1. monoclinic HfO2 [P21/c], S on O's site next to Ta on Hf's site, charge -1, spin 1, on the O site with 3 Hf at a mean 2.08 Å, about C1 symmetry, nucleus: Ta with 6 O at 2.14 to 2.24 Å and 1 S at 2.33 Å, part of the defect and with the most spin: PBEsol on HSE06 geometries Voronoi atomic spin population ρ 1.034 electrons
2. Si dangling bond with two Si and one O back-bonds near the SiO2/Si(001) interface (model 3), 0.7 Å into the Si from interface 2, total charge +1, reaction: Si-H + H in a bond of the channel → bare Si + H2: r2SCAN + transition-state theory with a kT/h prefactor (remark: one path at one site in one model; the H2 is bound to the site; the same calculation in HSE06 missed its lab check) log10(k_forward [s⁻¹]), ZPE included, at 125 °C 2.0, log10(k_forward [s⁻¹]), ZPE included, at 400 °C 6.7, log10 k_−1 (k_−1 in s⁻¹, reverse step, ZPE-corrected) at 125 °C 7.3, log10 k_−1 (k_−1 in s⁻¹, reverse step, ZPE-corrected) at 400 °C 9.8
3. clean C54-TiSi2(001), Se atom (bonded to 2 H, and to Ti of the surface) of intact adsorbed H2Se, surface coverage 0.64 nm⁻²: RPBE ΔSCF on r2SCAN+rVV10 geometries (remark: its lab check passed, but had no case like this; the thin slab distorts; the surface is metastable, as it has a lower form; its calibration, in a metal, may not carry over; at best metastable, as a reacted form is lower) Se 3d5/2 core-level binding energy (CLBE, Fermi-level reference, aligned to one measured peak) 56.28 eV
4. Ta-doped InGaZnO4 (R3m, 11.1% of Zn sites substituted, 1.4×10²¹ cm⁻³), ordered uncharged dopants of point symmetry m, crystal with separate gallium and zinc layers, r2SCAN-optimized lattice of the undoped material, spin-orbit effects ignored: HSE06 on r2SCAN geometries (remark: not checked against measurements) calculated undoped band-gap energy Eg0 2.995 eV